First-principles data

r2SCAN+rVV10 run on substitutional W on the Hf site near the interface of amorphous HfO₂ on monolayer WS₂, 2.3 Å into the amorphous HfO2 from interface 1, at a site bonded to 6 O (remark: one site in one model; one charge is only metastable; not converged with the cell's size; the same calculation in HSE06 missed its lab check) finished: energy separation from the monolayer WS₂ VBM up to the (+2/+1) transition level = 2.20 eV